Calculated properties

At the DFT-r2SCAN level, Ba7In2Se6F8 (No. 12) shows an energy spacing of the two uppermost valence bands of 0.07 eV. According to DFT-r2SCAN, Cu5PdS4 (No. 59) has a bare intraband plasma frequency ħω_p of 2.91 eV, a minimum Drude plasma frequency over polarization directions of 2.60 eV, a position of the lowest plasmon resonance of 18.62 eV, a quasi-static Q_LSPR (−ε_1/ε_2) at 633 nm of 0.10, an opaque-surface solar absorptance α_sol of 56 % and a daylight transmittance of a 10 nm film of 69 %. According to r2SCAN+rVV10, SrAgScTe3 (Pnma) has an energy spacing of the two uppermost valence bands of 0.11 eV. At the r2SCAN+U shifted to the HSE06 gap level, MnPuF6 (No. 225) shows a direct optical absorption coefficient α at λ = 589 nm of 0.00 per μm and a theoretical maximum power conversion efficiency of a 0.5 μm thick solar cell from direct absorption of 1.8 %. At the r2SCAN shifted to the HSE06 gap level, orthorhombic YbAlO3 shows a refractive index n (λ → ∞) of 1.86, an optical dielectric constant of 3.45, an index of refraction at 589 nm of 1.88, a long-wavelength refractive-index anisotropy of 0.014, a birefringence Δn at 589 nm of 0.015 and an Abbe coefficient of 50. According to DFT-r2SCAN, Mg6GaBi (No. 38) (remark: metallic, and in good metals electrons carry most of the heat) has a B/G of 3.08, a longitudinal wave velocity of 3.98 km s⁻¹, a shear sound velocity of 1.90 km s⁻¹, an average sound velocity of 2.13 km s⁻¹, a Θ_D of 225 K and a κ_min of 0.54 W m⁻¹ K⁻¹. According to r2SCAN+rVV10, Rb3Bi3UTe8 (R-3m) has a hole effective mass m_h* in the (001) plane of 9.8 m_0. At the DFT-r2SCAN level, Li8ThSe6 (R-3) shows an elastic constant C11 of 62.7 GPa, an elastic constant C12 of 24.6 GPa, an elastic constant C13 of 20.7 GPa, an elastic constant C33 of 77.4 GPa, an elastic constant C44 of 25.4 GPa and an elastic constant C14 of 1.0 GPa. At the DFT-r2SCAN level, Ca2Co3Ge5 (No. 15) shows an average QTAIM atomic volume of Ca of 12.7 Å^3, an average QTAIM atomic volume of Co of 14.5 Å^3 and an average QTAIM atomic volume of Ge of 18.9 Å^3. At the r2SCAN+rVV10 shifted to the HSE06 gap level, RaAgTeF (No. 129) shows a computed absorption threshold measured from the band-gap energy of 0.05 eV, a photon energy at which the direct absorption coefficient reaches 10 μm⁻¹ of 3.29 eV, a direct optical absorption coefficient α at λ = 589 nm of 0.00 per μm and a theoretical maximum power conversion efficiency of a 0.5 μm thick solar cell from direct absorption of 16.1 %. At the r2SCAN+U level, CsAlVF6 (No. 74) shows a nearest-neighbour Al–F distance of 1.79 Å, a nearest-neighbour V–F distance of 2.06 Å and a nearest-neighbour Cs–F distance of 2.99 Å. According to r2SCAN+rVV10, KNaAgCl3 (No. 11) has a ΔH_f of -1.66 eV/atom.